Calculated properties

[r2SCAN] MgAg4In (C2/m, #12): net magnetization = 0.00 μB/atom
[r2SCAN+rVV10] Sc11Ge10 (I4/mmm): net magnetization = 0.00 μB/atom
[r2SCAN+rVV10] KIn5Se8 (C2/m, #12): net magnetization = 0.00 μB/atom
[r2SCAN] LiSmW2O8 (I-4) (remark: 4f moments left out): net magnetization = 0.00 μB/atom
[r2SCAN+rVV10] Tl6PbI8 (R-3, #148): net magnetization = 0.00 μB/atom
[r2SCAN] Cu8CrSn3Se4S8 (Cm, #8): net magnetization = 0.00 μB/atom
[r2SCAN] Gd4Co3Ga16 (P4/mmm, #123): net magnetization = 0.00 μB/atom
[r2SCAN+rVV10] Rb2Pb2Se3 (I213, #199): net magnetization = 0.00 μB/atom